DFT results

According to DFT (LDA), Cu2MoSe4 in I-42m (+2.4% shear strain between [100] and [001]) has an elastic strain energy of 0.453 meV/atom and a shear stress component of 0.283 GPa.
At the GFN1-xTB (tight binding) level, B5PAs3Sb in R3m (+3% (10-10) biaxial strain, out-of-plane dimension fixed) shows an elastic strain energy of 27.05 meV/atom and a mean in-plane stress (negative in compression) of 9.942 GPa.
At the GFN1-xTB (tight binding) level, Ti6O in P-31c (+3.6% (10-10) biaxial strain, out-of-plane dimension fixed) shows an elastic strain energy of 45.60 meV/atom and a mean in-plane stress (negative in compression) of 11.14 GPa.
At the DFT (LDA) level, FePdS2 in P-6m2 (uniaxial strain ε = -1% along [0001]) (remark: doubtful) shows an elastic strain energy of 1.933 meV/atom and a stress along the uniaxial loading direction (positive for tension) of -4.574 GPa.
At the r²SCAN+D3(BJ) level, C12H8O4S4 in C2221 (-2.4% biaxial strain in the (001) plane) shows an elastic strain energy of 3.245 meV/atom and a mean in-plane stress (negative in compression) of -2.256 GPa.
According to SevenNet-l3i5 (machine-learned potential), chalcopyrite AgInSe2 (+2.4% axial strain along [001] at fixed cross-section) has an elastic strain energy of 2.785 meV/atom and a stress along the uniaxial loading direction (positive for tension) of 1.268 GPa.
According to DFT-r2SCAN, orthorhombic Ba2In2O5 (+2% axial strain along [010] at fixed cross-section) has an elastic strain energy of 2.770 meV/atom and a stress along the uniaxial loading direction (positive for tension) of 2.959 GPa.
At the PET-OMAD-S (machine-learned potential) level, CdMgZn3O5 in P1 (uniaxial strain ε = +1.2% along [010]) shows an elastic strain energy of 0.502 meV/atom and a stress along the uniaxial loading direction (positive for tension) of 1.126 GPa.
According to PET-OMAD-S (machine-learned potential), monoclinic BaBiO3 in C2/m (+5.4% shear strain between [010] and [100]) has an elastic strain energy of 5.289 meV/atom and a shear stress component of 1.959 GPa.
According to DFT-PBEsol, Cu4O3 in I41/amd (+0.75% uniaxial strain along [100]) (remark: doubtful) has an elastic strain energy of 0.195 meV/atom and a stress along the uniaxial loading direction (positive for tension) of 0.717 GPa.
According to r²SCAN+D3(BJ)-ATM, NbP2 in C2/m (+3% (001) biaxial strain, out-of-plane dimension fixed) has an elastic strain energy of 32.42 meV/atom and a mean in-plane stress (negative in compression) of 10.06 GPa.
At the DFT-r2SCAN level, AgGaSe2O8 in C2/m (+2.4% uniaxial strain along [001]) shows an elastic strain energy of 0.684 meV/atom and a stress along the uniaxial loading direction (positive for tension) of 1.037 GPa.